First-principles data

| crystal | symmetry | method | heat of formation [eV per atom] |
|---|---|---|---|
| Sb$_{2}$Ge$_{3}$O$_{9}$ | P6$_{3}$/m, no. 176 | LDA | -1.71 |